Calculated properties

We ran DFT-PBE on TiSi3O8 in C2/m, monoclinic (+1.5% biaxial strain in the (010) plane) and found that its average electron effective mass is 2.50 mₑ.
We ran DFT-PBE on LiDy3Cr2Co in Cmcm, orthorhombic and found that its formation energy per atom is 0.24 eV atom⁻¹.
We ran DFT-PBE on PbSi7 in I-42m, tetragonal and found that its computed VBM–CBM gap is 0.00 eV.
As measured, La (Fm-3m) has a density of 6.17 g/cm³ (β (cubic)) and a = 5.29 Å (fcc, powder, 298 K, minority phase in V-Fe-Ti-Cr-La alloy, 5 at% La, XRD Rietveld refinement). We ran DFT-PBEsol on β-lanthanum and found that its density is 6.845 g/cm3, its mean nearest-neighbour distance is 3.625 Å, its a is 5.127 Å and its ⟨d⟩ from the La site to its 12 NNs is 3.625 Å.
When Ti2N2ClBr in Pmm2, orthorhombic (-1.5% biaxial strain in the (001) plane) is calculated with MACE-MPA-0+D3(BJ) (machine-learned potential), the V/N is 17.0 A^3/atom.
We ran AM05 on barium disulfide in C2/c, monoclinic (+6.75% shear strain between [100] and [010]) and found that its strain energy Es is 4.810 meV/atom and its shearing stress is 0.796 GPa.
When CrRuAs2 in Pmc21 (on the lattice of CrFeAs2) is calculated with SCAN, the total magnetic moment per atom is 0.64 μB/atom.
We ran HSE06@PBE on MgZnSe2 in R-3m, rhombohedral (remark: doubtful: the step to a band edge, which was taken from another method's bands, may not hold here) and found that its computed VBM–CBM gap is 1.10 eV.
We ran DFT-PBE on Hf2TaNbC4 in C2/m, monoclinic and found that its formation energy per atom is -0.86 eV atom⁻¹.
We ran DFT-PBE on a sheet of AsI3 (+0.5% biaxial strain in its plane) and found that its computed minimum direct band gap is 2.316 eV.
We ran Stillinger-Weber (force field) on HgZn2SeTe2 in P3m1, trigonal and found that its V/N is 27.9 A^3/atom.
We ran DFT-PBE on MgZnO2 in Pmn21 and found that its density is 4.115 g/cm3 and its mean nearest-neighbour distance is 1.990 Å.